Density: calculated and measured

EuIn2As2 (P63/mmc): calculated: r²SCAN+rVV10 6.45 g/cm³; GGA-PBEsol 6.567 g/cm³ | measured: 6.438 g/cm³ (hexagonal, single crystal, 90 K, calculated from X-ray cell)
HNO3 (P21/c): calculated: r²SCAN+rVV10 2.07 g/cm³ | measured: 1.895 g/cm³ (single crystal, calculated from lattice constants, X-ray)
anti-ReO3 Cu3N: calculated: HSE 6.105 g/cm³; r²SCAN 6.258 g/cm³; GGA-PBEsol 6.263 g/cm³; r²SCANh 6.23 g/cm³ | measured: 6.1 g/cm³ (anti-ReO3); 5.84 g/cm³ (D0_9)
rock-salt EuSe (Fm-3m): calculated: GGA-PBE 6.73 g/cm³; r²SCAN 6.68 g/cm³; r²SCAN+rVV10 6.83 g/cm³; HSE 6.4 g/cm³ | measured: 6.455 g/cm³ (cubic); 6.45 g/cm³ (halite); 6.44 g/cm³ (rock salt)